Calculated properties

At the transition-state theory on ωB97M-V//r2SCAN+rVV10 level, the ligand transfer O* + PF5 → O-PF4* + F*, which hands F to a top Si atom (originally bonded to 4 O) on a-SiO<sub>2</sub> carrying 1.4 free OH nm⁻² (in-plane supercell area: 1.45 nm2) (remark: not checked against measurements; one patch of a glass that a learned potential made; the site is in a strained three-membered ring; the surface is metastable, as it has a lower form) shows a common logarithm of the reaction frequency per free site in s⁻¹ at 150 °C, gas supplied at 1 Torr of 1.4, a common logarithm of the reaction frequency per free site in s⁻¹ at 250 °C, gas supplied at 1 Torr of 1.2, a common logarithm of the reaction frequency per free site in s⁻¹ at 350 °C, gas supplied at 1 Torr of 1.1, a common logarithm of the elementary-step rate constant in s⁻¹ at 150 °C, referenced to the adsorbed state of 7.2, a common logarithm of the elementary-step rate constant in s⁻¹ at 250 °C, referenced to the adsorbed state of 8.1 and a common logarithm of the elementary-step rate constant in s⁻¹ at 350 °C, referenced to the adsorbed state of 8.7.
At the transition-state theory on r2SCAN+rVV10 level, the ligand transfer F* + SOCl2 → Cl* + SOFCl, which hands Cl to a top In atom (originally bonded to 6 F) on (01-12) InF<sub>3</sub> (in-plane supercell area: 1.17 nm2) (remark: this method missed its lab check on barriers; the barrier may be largely the molecule's release from another site) shows a common logarithm of the reaction frequency per free site in s⁻¹ at 150 °C, gas supplied at 1 Torr of 1.6, a common logarithm of the reaction frequency per free site in s⁻¹ at 250 °C, gas supplied at 1 Torr of 1.5, a common logarithm of the reaction frequency per free site in s⁻¹ at 350 °C, gas supplied at 1 Torr of 1.5, a common logarithm of the elementary-step rate constant in s⁻¹ at 150 °C, referenced to the adsorbed state of 7.2, a common logarithm of the elementary-step rate constant in s⁻¹ at 250 °C, referenced to the adsorbed state of 8.4 and a common logarithm of the elementary-step rate constant in s⁻¹ at 350 °C, referenced to the adsorbed state of 9.2.
At the transition-state theory on rev-vdW-DF2//r2SCAN+rVV10 level, the reaction O-H* + SbCl3 → O-SbCl2* + HCl (first ligand exchange) on hydroxylated α-Al<sub>2</sub>O<sub>3</sub> substrate, (0001) face, bridging OH site density 15.3 nm⁻² (1.37 nm² simulation cell) (remark: r2SCAN+rVV10 missed its lab check on barriers; a higher saddle may lie on the way) shows a log10 of the number of barrier crossings per second per free site from the gas at 1 Torr, 100 °C of 2.8, a log10 of the number of barrier crossings per second per free site from the gas at 1 Torr, 200 °C of 2.4, a log10 of the number of barrier crossings per second per free site from the gas at 1 Torr, 300 °C of 2.2, a log10 of the number of barrier crossings per second per free site from the gas at 1 Torr, 400 °C of 2.1, a log k (base 10, s⁻¹) referenced to the adsorbed state, T = 100 °C of 3.2 and a log k (base 10, s⁻¹) referenced to the adsorbed state, T = 200 °C of 5.2.
According to transition-state theory on RPBE//r2SCAN+rVV10, the reaction Si-H* + InCl3 → Si-InCl2* + HCl (ligand exchange on a hydrogen-ended surface) on H-saturated Si(100)-2×1 (two H per dimer, one on each Si) (computational cell spanning 1.18 nm^2) (remark: not checked against measurements; a higher saddle may lie on the way; other bonds change too) has a log10 of the number of barrier crossings per second per free site from the gas at 1 Torr and 100 °C of -16.5, a log10 of the number of barrier crossings per second per free site from the gas at 1 Torr and 200 °C of -12.7, a log10 of the number of barrier crossings per second per free site from the gas at 1 Torr and 300 °C of -10.2 and a log10 of the number of barrier crossings per second per free site from the gas at 1 Torr and 400 °C of -8.3.